Formula	Space group	Theory	Result
YIr	Pnma	r2SCAN meta-GGA	Vzz at the Y nucleus -4.11 ×10²¹ V/m²; EFG asymmetry parameter η at the Y site 0.32
TaMo	P4/nmm	r2SCAN meta-GGA	volume-specific absorption cross-section σ_abs/V of a small sphere in H₂O (400–700 nm) 11 μm²/μm³; volume-specific absorption cross-section σ_abs/V of a small sphere in H₂O (700–1350 nm) 4.5 μm²/μm³